First-principles data

Crystal; Symmetry; Method; Result
TiZrHf₂S₈; I4̄2m; DFT-PBEsol; "crystallographic density Dx 5.284 g/cc; mean nearest-neighbour distance 2.424 angstrom; a 6.101 angstrom; length of lattice vector c 12.71 angstrom; mean radius of the first coordination shell around the sulfur site 2.482 angstrom"
Ga₂Mg₄O₇; P6₃/mmc; DFT-PBEsol; "crystallographic density Dx 3.961 g/cc; mean nearest-neighbour distance 1.959 angstrom; a 3.231 angstrom; length of lattice vector c 32.33 angstrom; average nearest-neighbor distance at the 4-coordinate Mg site 1.965 angstrom"
SiH4; Cmcm; DFT-PBEsol; "crystallographic density Dx 1.567 g/cc; mean nearest-neighbour distance 1.057 angstrom; a 3.716 angstrom; lattice parameter b 9.305 angstrom; length of lattice vector c 3.938 angstrom; average nearest-neighbor distance at the 3-coordinate Si site 2.097 angstrom"
SnCd₃Se₃Te; P3m1; DFT-PBEsol; "crystallographic density Dx 5.440 g/cc; mean nearest-neighbour distance 2.705 angstrom; a 4.325 angstrom; length of lattice vector c 15.46 angstrom; average nearest-neighbor distance at the 4-coordinate Sn site 3.019 angstrom"